1. W at the Σ7 (321)[1̄11] STGB of bcc Mo, substituting for Mo 2.3 Å from the boundary plane, one solute atom per 0.93 nm²: r²SCAN (remark: this method missed its lab check) segregation energy from a substitutional site in bulk Mo (negative if bound) 0.09 eV